When BaTiO3 in I4/m (-2% biaxial strain in the (001) plane) is calculated with DFT-PBE (remark: doubtful), the electron effective mass m* is 1.75 m₀. Measurements on unstrained BaTiO3 (P4mm) find an electron mass of 6.5 m_e.